Simulation summary

Calculations on the (010) facet of K3LaF6 in #12 (10.0 Å film) with HSE06 yield an E_vac − E_VBM of 8.77 eV. Calculations on the (100) facet of Cd2HgS2Se in #36 (18.9 Å film) with LDA yield an E_vac − E_VBM of 5.72 eV. Calculations on the (11-20) facet of NaAgCdSe2 in #156 (8.7 Å film) with r2SCAN yield an E_vac − E_VBM of 5.20 eV. Calculations on the (100) facet of Ag2AlBO4 in #82 (9.6 Å film) with optPBE-vdW yield an E_vac − E_VBM of 5.61 eV. Calculations on the (100) surface of CdZnO2 in Pna21 (8.8 Å film) with r2SCAN+rVV10 yield an E_vac − E_VBM of 5.66 eV. With HSE06, we obtain for a film, in (110) orientation, of CsSnS3 (about 7 Å thick, with O for the outermost S) an E_vac − E_VBM of 5.38 eV. Calculations on the (110) facet of Ag2PdCoF6 in #2 (6.4 Å film) with HSEsol yield an E_vac − E_VBM of 7.71 eV. Calculations on the (100) facet of ordered Hf0.5Ti0.5S2 in #4 (17.4 Å film) with PBEsol yield an E_vac − E_VBM of 6.00 eV. With PBEsol+D3(BJ), we obtain for a film, in (110) orientation, of Bi3SbS6 (about 8 Å thick (on the ordered crystal's own axes)) an E_vac − E_VBM of 5.18 eV. With HSE06, we obtain for the (110) facet of Sr2OTe in #63 (16.2 Å film) an E_vac − E_VBM of 4.75 eV. Calculations on the (110) surface of CuBiSF2 in Cmcm (3.7 Å film) with r2SCAN yield an E_vac − E_VBM of 5.59 eV. Calculations on the (100) surface of NaMg2AlSe4 in I-42m (6.3 Å film) with SOGGA yield an E_vac − E_VBM of 5.32 eV. Calculations on the (001) facet of TlCdBr3 in #62 (22.8 Å film) with WC yield an E_vac − E_VBM of 6.18 eV. With HSE06+D3, we obtain for a sheet of Hf2ZrS4Se2 in C2 (2 layers) an E_vac − E_VBM of 6.67 eV. Calculations on a nanosheet of HRhS2 in #31 (2 layers) with r2SCAN+D3(BJ) yield an E_vac − E_VBM of 5.60 eV. Calculations on the (10-10) facet of IrF3 in #167 (5.7 Å film) with r2SCAN yield an E_vac − E_VBM of 6.43 eV. With LDA, we obtain for the (101) surface of Zr2N2O in I4/mmm (7.5 Å film) an E_vac − E_VBM of 5.32 eV. With PBEsol, we obtain for the (100) facet of BaSbO2Cl in #63 (5.8 Å film) an E_vac − E_VBM of 6.13 eV. Calculations on the (001) facet of KScTi2O6 in #15 (5.9 Å film) with HSE06 yield an E_vac − E_VBM of 6.74 eV. Calculations on the (11-20) surface of SrPbSe2 in R-3m (8.7 Å film) with r2SCAN yield an E_vac − E_VBM of 4.54 eV. With LDA, we obtain for the (001) facet of Ca2PN3 in #64 (5.6 Å film) an E_vac − E_VBM of 4.41 eV. With r2SCAN+D3(BJ), we obtain for the (110) facet of Li2CaBr4 in #12 (4.0 Å film) an E_vac − E_VBM of 7.26 eV. With LDA, we obtain for the (10-10) surface of CdGa2HfO6 in P-3m1 (8.9 Å film) an E_vac − E_VBM of 6.03 eV. With PBEsol+D3(BJ), we obtain for the (010) facet of Ag2Se in #62 (4.8 Å film) an E_vac − E_VBM of 5.53 eV. With r2SCAN, we obtain for the (010) facet of BaCaSi in #62 (12.5 Å film) an E_vac − E_VBM of 2.82 eV. With r2SCAN, we obtain for the (001) facet of TlTaSe3 in #62 (14.7 Å film) an E_vac − E_VBM of 5.32 eV. Calculations on the (110) facet of BaRuCoO5 in #15 (10.4 Å film) with r2SCAN (remark: doubtful) yield an E_vac − E_VBM of 4.12 eV. Calculations on the (010) facet of Rb2TiF5 in #71 (15.8 Å film) with HSE06 yield an E_vac − E_VBM of 3.60 eV. Calculations on the (11-20) facet of BaGaGeH in #156 (4.3 Å film) with PBEsol yield an E_vac − E_VBM of 3.63 eV. Calculations on a sheet of InCl3 with mTASK yield an E_vac − E_VBM of 8.87 eV. Calculations on the (010) facet of SrCO3 in #11 (5.1 Å film) with PBEsol yield an E_vac − E_VBM of 6.32 eV. Calculations on the (010) surface of Ba3Mg2As4 in C2/m (4.5 Å film) with PBEsol yield an E_vac − E_VBM of 2.77 eV.